Calculated properties

r²SCAN+rVV10 and HSE06 run on RbFe2Se3 (Cmcm) finished: clamped-ion dielectric permittivity ε(∞) = 6.24, ionic contribution to the dielectric constant = 2.82, refr. index = 2.50, optical birefringence = 0.582, sub-gap reflectivity R = 0.183, clamped-ion polarisability = 23.6 Å³ per formula unit